* monoclinic BCs3S3 (space group P21/c): DFT-r2SCAN K_0 13 GPa
* orthorhombic Be2O3Zn (space group Cmc21): r2SCAN+rVV10 modulus of rigidity 110 GPa, E 280 GPa
* Mg2Sn3Se8 (space group P213), interstitial Cu: r2SCAN+rVV10 ΔV_rel(Cu_i) 7.3 Å3, change in the cell's net magnetic moment due to a single copper interstitial 0.00 μ_B
* trigonal CuNiTe2 (space group P-3m1): DFT-r2SCAN modulus of rigidity 29 GPa, E 78 GPa
* tetragonal Cu2IrZn (space group P4/mmm), (111) facet: DFT-r2SCAN E_vac − E_F 4.9 eV
* monoclinic Ni14O56PaTlY16 (space group C2/m): r2SCAN+U computed energy gap 0.6 eV
* triclinic Ba24CuHf5O36 (space group P-1): r2SCAN0 (remark: the magnetic order is undecided) highest magnetic moment on any atom 0.35 μ_B, magnetization 0.01 T
* trigonal As12Ba5K2Mg4Mn8 (space group P-3m1): r2SCAN+rVV10 highest magnetic moment on any atom 4.10 μ_B, magnetization 0.00 T, magnitude of the spin polarization at the Fermi level 0.00 %, energy advantage of parallel spin alignment over the best alternative arrangement -259 meV per magnetic atom
* monoclinic Ag7BaF48FeV7 (space group C2/m): r2SCANh ρ_calc 4.14 g cm⁻³, energy relative to competing phases 34 meV atom⁻¹
* NiAu31Tl15PbSb2As2P28 (space group Pm): DFT (LDA) V/N 21 Å^3/atom
* Y8O10(O2)F2 (space group Cm): DFT-r2SCAN V/N 13 Å^3/atom
* monoclinic N6TaZr5 (space group C2/m): DFT-r2SCAN E_form -1.8 eV/atom